Q: What does DFT-PBEsol give for Ru2AlO4 (space group Fd-3m) (on the lattice of Fe2AlO4)?
A: The largest single-site spin moment (m_max) is 0.381 μ_B.

Q: What does PET-MAD-S 1.6+D3(BJ) (machine-learned potential) give for AlCl3 (space group C2/m) (-2.25% biaxial strain in the (001) plane, other dimensions held)?
A: The E_strained − E_unstrained is 7.987 meV/atom and the average in-plane normal stress (+ tensile, − compressive) is -2.719 GPa.

Q: What does DFT-PBE give for Cr2PCl (space group P-4m2)?
A: The V/N is 22 Å³ per atom.

Q: What does MACE-MPA-0 (machine-learned potential) give for RhIrO4 (space group Cmmm) (-0.8% uniaxial strain along [001])?
A: The E_strained − E_unstrained is 0.770 meV/atom and the applied uniaxial stress (σ > 0 for tension) is -2.785 GPa.